Ga$_{2}$BeO$_{4}$ (space group P2$_{1}$/m, no. 11) (compare: mixture) was studied in LDA against the same mixture relaxed again, where its LDA decomposition energy (compound minus competing-phase mixture) equals 72 meV/atom.
Within LDA against the same mixture relaxed again, PtCs$_{8}$ (space group I4/m, no. 87) (compare: mixture) is found to have a LDA decomposition energy (compound minus competing-phase mixture) of 67 meV/atom.
In$_{3}$S$_{4}$ (space group Fd-3m, no. 227) (compare: mixture) was studied in LDA against the same mixture relaxed again, where its LDA decomposition energy (compound minus competing-phase mixture) equals 40 meV/atom.